Simulation summary

With ωB97M-V//ωB97X-D3(BJ), we obtain for the gas-phase dissociation Co(acac)2⁺ → Co(acac) + acac⁺ (rearranged) (acac: acetylacetonato) (remark: not checked against measurements) a ΔE_diss(0 K) of 5.08 eV.

Calculations on the gas-phase dissociation GaH3(PMe3)⁺ (in loosely held pieces) → GaH3 + PMe3⁺ with ωB97M-V//ωB97X-D3(BJ) (remark: not checked against measurements) yield a ΔE_diss(0 K) of 1.20 eV.

With ωB97M-V//ωB97X-D3(BJ), we obtain for removal of a neutral NH₂ fragment from HfCl₃(NH₂)⁺ in vacuum to leave HfCl₃⁺ (remark: not checked against measurements) a ΔE_diss(0 K) of 2.59 eV.

With ωB97M-V//ωB97X-D3(BJ), we obtain for the gas-phase dissociation SeCl2⁻ → SeCl⁻ + Cl (remark: not checked against measurements) a ΔE_diss(0 K) of 2.46 eV.

With ωB97M-V//ωB97X-D3(BJ), we obtain for the gas-phase dissociation BaMe⁺ → Ba + CH3⁺ (remark: not checked against measurements) a ΔE_diss(0 K) of 6.90 eV.

Calculations on the gas-phase dissociation TiCl3(NHMe)⁺ → TiCl3⁺ + NHMe with ωB97M-V//ωB97X-D3(BJ) (remark: not checked against measurements; the ion is at best metastable) yield a ΔE_diss(0 K) of 3.05 eV.

With ωB97M-V//ωB97X-D3(BJ), we obtain for anion dissociation (MgClI⁻ → MgI⁻ + Cl, gas phase) (remark: not checked against measurements) a ΔE_diss(0 K) of 4.04 eV.

Calculations on the gas-phase fragmentation of ZrF₂Cl₂⁺ to F⁺ and neutral ZrFCl₂ with ωB97M-V//ωB97X-D3(BJ) (remark: not checked against measurements) yield a ΔE_diss(0 K) of 12.58 eV.

Calculations on the gas-phase dissociation n-Si4H10⁻ → Si2H5⁻ + Si2H5 (parent molecule: tetrasilane) with ωB97M-V//ωB97X-D3(BJ) (remark: not checked against measurements) yield a ΔE_diss(0 K) of 1.41 eV.

With ωB97M-V//ωB97X-D3(BJ), we obtain for the gas-phase dissociation MgEt(NH2)⁺ → Mg(NH2) + C2H5⁺ (remark: not checked against measurements) a ΔE_diss(0 K) of 2.41 eV.

Calculations on the gas-phase dissociation Mo(OMe)4⁻ → Mo(OMe)3 + OCH3⁻ with ωB97M-V//ωB97X-D3(BJ) (remark: not checked against measurements; a ground state's spin is unsure) yield a ΔE_diss(0 K) of 2.56 eV.

Calculations on the gas-phase dissociation Ta(vinyl)F4⁺ → Ta(vinyl)F3⁺ + F with ωB97M-V//ωB97X-D3(BJ) (remark: not checked against measurements) yield a ΔE_diss(0 K) of 3.21 eV.

Calculations on the gas-phase dissociation GeH3(NHtBu)⁺ → GeH2(NHtBu)⁺ + H with ωB97M-V//ωB97X-D3(BJ) (remark: not checked against measurements) yield a ΔE_diss(0 K) of 1.76 eV.

Calculations on the gas-phase dissociation NH2Br⁻ (in loosely held pieces) → NH2 + Br⁻ with ωB97M-V//ωB97X-D3(BJ) (remark: not checked against measurements) yield a ΔE_diss(0 K) of 0.40 eV.

Calculations on the gas-phase dissociation SbH2(NCO)⁻ → SbH(NCO) + H⁻ with ωB97M-V//ωB97X-D3(BJ) (remark: not checked against measurements) yield a ΔE_diss(0 K) of 2.77 eV.

With ωB97M-V//ωB97X-D3(BJ), we obtain for the gas-phase dissociation GeH2(iBu)⁺ → GeH2 + iBu⁺ (rearranged) (remark: not checked against measurements) a ΔE_diss(0 K) of 1.51 eV.